Formula; Symmetry; System; Functional; Remark; top zone-centre optical mode [cm⁻¹]
Rb3VO4; #121; -; r2SCAN meta-GGA; without LO-TO splitting; 827
Ag4Zr2Se3S3; #8; -; DFT (PBEsol); without LO-TO splitting; 347
SnZn4Se4Te; #160; -; rVV10; without LO-TO splitting; 226
CdHg3Se4; #160; at a pressure of 0.5 GPa; DFT (PBEsol); without LO-TO splitting; 186
Cs3Ag2Cl; #123; -; HSE06 hybrid DFT; without LO-TO splitting; 99
NaIn3As2Te2; #115; -; r2SCAN meta-GGA; without LO-TO splitting; 220
KSrRhF6; #149; biaxially strained by +1.5% in the (11-20) plane; r2SCAN meta-GGA; without LO-TO splitting; 524
B5N2P2As; #119; -; GFN1-xTB (tight binding); without LO-TO splitting; 908
In3Ga2Al2P7; I-4m2; on the lattice of In3Ga2Al2As7; r2SCAN meta-GGA; without LO-TO splitting; 405
Ta2PtPd; #65; -; DFT (PBEsol); without LO-TO splitting; 206
Mg2CuAlSe4; I-42m; -1.5% biaxial strain in the (100) plane; SOGGA; without LO-TO splitting; 353
B2AsSb; #160; fixed B2PSb cell; r2SCAN meta-GGA; without LO-TO splitting; 741